{"formula": "W7Ge3", "sg": "P4/mmm", "xc": "r²SCAN", "energy of formation [eV per atom]": 0.33}
{"formula": "Nb5Mg3Ca", "sg": "P4/nmm", "xc": "r²SCAN", "density [g/cm³]": 4.94, "energy above competing phases [meV/atom]": 60, "cohesive energy [eV/atom]": 4.36, "states at Fermi level [per eV per atom]": 1.03}
{"formula": "AuVCl6", "sg": "R-3", "xc": "r²SCAN+U+rVV10", "volume [Å³ per atom]": 25.6}
{"formula": "Cu3Ge2Sb5", "sg": "I-4m2", "xc": "r²SCAN+rVV10", "net moment [μB per atom]": 0.00}
{"formula": "CuMn3Ba2Ge4", "sg": "P4/nmm", "case": "double counting: fixed, kelvin: 600", "xc": "r²SCAN+DMFT at 600 K with a fixed double counting, paramagnetic", "paramagnet's gap by DMFT [eV]": 0.0, "paramagnet's largest lasting local moment along one axis by DMFT [μB]": 3.53, "largest instantaneous local moment along one axis by DMFT [μB]": 3.69}
{"formula": "Ir4Cu3O12", "sg": "Im-3", "xc": "r²SCAN+U", "volume [Å³ per atom]": 10.7}
{"formula": "Sr2N2Se", "sg": "I4_1/amd", "xc": "r²SCAN", "largest atomic moment [μB]": 0.27, "magnetisation [T]": 0.00, "lead of parallel spins over the best other order [meV per magnetic atom]": -111}
{"formula": "Al2CuSbO6", "sg": "C2/m", "xc": "r²SCAN+rVV10", "net moment [μB per atom]": 0.00}
{"formula": "Ta4Si", "sg": "P2/c", "xc": "r²SCAN", "energy of formation [eV per atom]": -0.33}
{"formula": "Mn5S8", "sg": "C2/m", "xc": "r²SCAN+rVV10", "remark": "the magnetic order is undecided", "largest atomic moment [μB]": 3.99, "magnetisation [T]": 0.45, "size of the spin polarisation at Fermi level [%]": 99, "lead of parallel spins over the best other order [meV per magnetic atom]": -12}
{"formula": "NiCu3O5", "sg": "P-1", "xc": "r²SCAN+U", "volume [Å³ per atom]": 10.3}
{"formula": "Ni2FeGe2As", "sg": "Pnma", "xc": "r²SCAN", "largest atomic moment [μB]": 1.89, "magnetisation [T]": 0.00, "size of the spin polarisation at Fermi level [%]": 0.00, "lead of parallel spins over the best other order [meV per magnetic atom]": -47.1}